Calculated properties

- Rh deposition on a Rh(211) substrate by thermal ALD with sequential exposures to Rh(C5H5)(1,3-C4H6) and O2, doses: 10 Pa for 2 s then 100 Pa for 10 s, with 5 s purges: a mean-field microkinetic model on RPBE//rev-vdW-DF2 (worse than guessing on published processes) (remark: this model missed its lab check; every site acts as a step edge in the model; the precursor already loosens a ligand as it lands; the model has no sink for the precursor's carbon, so any that stays limits growth; crowding rests on a rough rule; saturation is unsure, as dense layers rebuild the surface; self-limited growth; the outcome rests on a by-product's vapour pressure, which is very unsure) net Rh growth per cycle (400 °C) 1.4 atoms/nm²
- thermal ALD of RhSi on Si-terminated MnP-type RhSi(011) (axes b < a < c) from [RhCl(CO)2]2, then SiCl4, then H2, doses: 10 Pa for 2 s then 100 Pa for 10 s then 100 Pa for 10 s, with 5 s purges: a mean-field microkinetic model on rev-vdW-DF2 (worse than guessing on published processes) (remark: this model missed its lab check; growth from the precursor alone may be false; the model has no sink for the precursor's carbon, so any that stays limits growth; saturation is unsure, as dense layers rebuild the surface; unlimited, CVD-like growth from an endless supply of gas, off the film's composition) net Rh growth per cycle (400 °C) 21 atoms/nm²